Calculated properties

We ran r2SCAN on Ar diffusion along the coincidence interface of Rh(111) with Ti-terminated TiN(111) (matched at 16:13 surface cells, rotated by 13.9°, TiN strained by -0.4% and -0.4%) (remark: this method missed its lab check; an idealized interface) and found that its Ar_Rh–V_Rh pair migration barrier along [-101] is 2.26 eV and its Ar_Rh–V_Rh pair migration barrier along [1-21] is 2.26 eV.